| compound | space group | theory | a [Å] | unit cell dimension c [Å] | crystal density [g cm⁻³] | average nearest-neighbour interatomic distance [Å] | shortest interatomic contact [Å] | experiment |
|---|---|---|---|---|---|---|---|---|
| NdNi2Ge2 (neodymium nickel germanide) | I4/mmm, tetragonal | DFT-PBEsol | 4.051 | 9.888 | 8.327 | 2.503 | 2.343 | a = 4.115, c = 9.842 Å (CeAl2Ga2 type) |